DFT results

HgGa<sub>4</sub>Sb<sub>4</sub>S (space group No. 160); HSE06; calculated minimum direct energy gap 0.443 eV; directionally averaged hole effective mass (harmonic mean) 0.084 m₀
Ga<sub>6</sub>AlAsSb<sub>6</sub> (space group No. 44), +1% uniaxial strain along [100]; PBEsol (remark: without LO-TO splitting); highest optical phonon frequency at Γ 318 cm-1